When CdZnS2 (Cm) (uniaxial strain ∥ [001]: -0.5%) is calculated with PBEsol, the mh* (harmonic average over directions) is 0.321 mₑ, the E_strain is 0.145 meV/atom and the uniaxial tensile stress (negative in compression) is -0.351 GPa.

When InAl3As2N2 (C2) is calculated with PBEsol (remark: doubtful), the mh* (harmonic average over directions) is 1.606 mₑ.